| Crystal | Space group | Case | Method | Remark | Result |
|---|---|---|---|---|---|
| NiCuZnAl | P4mm | (110) surface, 6.1 Å film | HISS | - | work function 4.76 eV |
| (110)-oriented ZnCo₂Ge surface | P4/mmm, no. 123 | 6.0 Å thick film | r2SCAN | - | density of states within about 0.2 eV of the Fermi energy 0.860 states/eV per atom |
| (001)-oriented GaCo₈ surface | I4/mmm, no. 139 | 7.0 Å thick film | HSE06 | doubtful: the cells may be in different spin or electronic states, so their differences needn't come from the stated change | net spin moment 1.60 μB/atom |
| GaNa₂I₃ | Immm, no. 71 | substitutional S on the I site (S_I) (site 2 of 2), sublattice concentration 1/27 | r2SCAN | - | a-axis lattice constant 4.588 Å; b 6.429 Å; unit-cell edge length c 13.81 Å; average distance from the dopant site to its 6 nearest neighbors 2.881 Å; volume change per atom -2.045 % |
| ordered Cd₀.₈Hg₀.₂Te | I-4m2, no. 119 | - | Stillinger-Weber (force field) | - | elastic stiffness c44 22.14 GPa; Voigt-Reuss-Hill Poisson ratio ν_VRH 0.308; longitudinal acoustic velocity (polycrystalline average) 3.273 km s⁻¹; aggregate shear-wave velocity VS 1.724 km s⁻¹; Debye characteristic temperature from elastic data 177.3 K |
| CuHf₂As₄ | P-4m2, no. 115 | substitutional Ag on the Cu site (Ag_Cu), sublattice concentration 1/4 | HSE06 | - | density of states within about 0.4 eV of the Fermi energy 0.163 states/eV per atom |
| (0001)-oriented CuFeO₃ surface | R-3, no. 148 | 13.6 Å thick film | PBEsol | not the ground state | work function 5.32 eV |
| (110)-oriented RbPS₃ surface | Immm, no. 71 | 16.1 Å thick film | TASK | - | ionization energy 5.47 eV |
| Cu₂Ti₃ | I4/mmm, no. 139 | - | PBEsol | - | density of states within about 0.2 eV of the Fermi energy 1.077 states/eV per atom; Voigt–Reuss–Hill shear modulus 57.39 GPa; Young's modulus (Voigt–Reuss–Hill average) 151.1 GPa; elastic stiffness c11 185.7 GPa; elastic stiffness c12 108.8 GPa; elastic stiffness c13 117.1 GPa |
| TaV2Ni | Ama2 | - | HSE06 | - | theoretical band gap 0.00 eV |
| In₂MgGeN₄ | I-42m, no. 121 | - | HSE06 | - | theoretical width of the largest electronic gap close to EF 2.005 eV; theoretical HOMO-LUMO energy gap ΔEHL 2.005 eV |
| Mg2SnSiAs4 | I-4 | In substituting for Mg (site 2 of 2), 1 in 10 | mBEEF | doubtful: it includes the strain energy of another functional's geometry | substitution energy E_sub 1.80 eV |
| NbIr | P4/mmm | Zr substituting for Nb, 1 in 16 | PBEsol | - | density of states within about 0.4 eV of the Fermi energy 0.827 states/eV per atom |
| Zr5In3 | - | (110) film, about 8 Å thick ({101} on the underlying tetragonal axes), with Ga for the outermost In | r2SCAN | - | work function 3.99 eV |
| Sn₄Ga₃AlTe₄ | Pm, no. 6 | - | r2SCAN+D3(BJ) | - | density of states within about 0.4 eV of the Fermi energy 0.087 states/eV per atom; Voigt–Reuss–Hill shear modulus 15.05 GPa; Young's modulus (Voigt–Reuss–Hill average) 38.01 GPa; maximum zone-centre vibrational frequency of the computational cell 334.6 cm⁻¹; enthalpy of mixing ΔH_mix from the R-3m end members GaSnTe and AlSnTe -1.266 meV per atom; Voigt-Reuss-Hill Poisson ratio ν_VRH 0.263 |
| Ta16Cu2Au2Al3Ga | I422 | - | PET-MAD-S 1.6 (machine-learned potential) | - | mean atomic volume 17.0 Å3/atom |